Simulation summary

rhombohedral ZrB (space group R3̄m, rhombohedral) (plane: (0 0 1), along: 1 0 0) was studied in DFT (PBEsol), where its ideal shear strength equals 1.96 GPa and its shear strain at the peak stress equals 8 %.
Within r2SCAN meta-GGA, tetragonal Ga₂Ti₆C (space group P4/mmm, tetragonal) (plane: (1 1 2), along: 1 -1 0) is found to have an ideal shear strength of 17.02 GPa and a shear strain at the peak stress of 32 %.